Within PBEsol on HSE06 geometries, Nb on Zr's site next to a vacancy of O in monoclinic ZrO2 (space group P21/c) (charge +2, spin 1/2, on the O site with 3 Zr at a mean 2.09 Å, about C1 symmetry, nucleus: Zr with 7 O at 2.05 to 2.28 Å, 3.4 Å from the atom with the most spin) is found to have a net spin on the atom (in its Voronoi cell) of 0.009 electrons.